Simulation summary

crystal	case	functional	remark	min. d(F–Zr), adsorbate F to surface Zr [Å]	min. d(B–F), adsorbate B to surface F [Å]	largest-magnitude change in B-F bond length on adsorption (signed) [Å]
BF<sub>3</sub> on fluorinated monoclinic ZrO<sub>2</sub>(-111) with 18.0 F/nm²	coverage 0.75 per nm², intact	r²SCAN+rVV10	the surface is metastable, as it has a lower form; a bond of the surface opens	2.23	1.56	0.152